Formula & Symmetry & Theory & Remark & Result \\
\hline
tetragonal In4GeBi2S & #121 & DFT (r2SCAN) & - & min. optical phonon freq. at Γ (imag. as negative) 32.80 cm^-1 \\
monoclinic Mg2VTaN4 & #10 & SevenNet-0 (machine-learned potential) & - & min. optical phonon freq. at Γ (imag. as negative) -144.8 cm^-1 \\
tetragonal ZrTi2N3 & #129 & PET-OMat-S (machine-learned potential) & - & min. optical phonon freq. at Γ (imag. as negative) 107.0 cm^-1 \\
trigonal CoPd2In2 & #156 & DFT (r2SCAN) & doubtful & min. optical phonon freq. at Γ (imag. as negative) 88.08 cm^-1 \\
tetragonal HfTi2Ru3 & #123 & hybrid DFT (HSE06) & - & min. optical phonon freq. at Γ (imag. as negative) 98.68 cm^-1 \\
tetragonal KLiTe & #129 & DFT-PBEsol & - & min. optical phonon freq. at Γ (imag. as negative) 67.24 cm^-1 \\
hexagonal CsScO2 & #194 & hybrid DFT (HSE06) & - & min. optical phonon freq. at Γ (imag. as negative) 47.25 cm^-1 \\
CaGaAlS4 & P4/nbm & DFT-PBEsol & - & min. optical phonon freq. at Γ (imag. as negative) 86.36 cm^-1; mean electronic dielectric constant ε∞ 5.712; lattice thermal conductivity at 300 K, averaged over x, y and z 3.242 W m⁻¹ K⁻¹; κph(300 K) perpendicular to the c axis 2.175 W m⁻¹ K⁻¹; κph ∥ c at 300 K 5.374 W m⁻¹ K⁻¹; isotropic average of the lattice thermal conductivity tensor at 300 K in the absence of isotopic disorder 3.267 W m⁻¹ K⁻¹ \\